According to r2SCAN+rVV10, K<sub>7</sub>Cs<sub>6</sub>(0001) [P6<sub>3</sub>/mmc, no. 194] has a surface energy σ of 0.1 J/m².
At the r²SCAN level, rosiaite-type calcium metaantimonate(10-11) shows a surface energy σ of 1.1 J/m².
According to r2SCAN+rVV10, the (30-2) surface of C6ON4 [P21/c] has a surface energy σ of 0.2 J/m².
According to r²SCAN, AlTi<sub>2</sub>Ge<sub>3</sub>(001) [Amm2, no. 38] has a surface energy σ of 1.2 J/m².
At the r²SCAN level, Ti<sub>3</sub>Si<sub>2</sub>(100) [P4/mbm, no. 127] shows a surface energy σ of 2.4 J/m².
At the r²SCAN level, CsCl-type PdZr(210) shows a surface energy σ of 1.7 J/m².
According to r²SCAN, Nb<sub>2</sub>InO<sub>6</sub>(001) [C2/m, no. 12] has a surface energy σ of 0.5 J/m².
According to r²SCAN, GaFeMn<sub>4</sub>(11-2) [Cm, no. 8] has a surface energy σ of 1.6 J/m².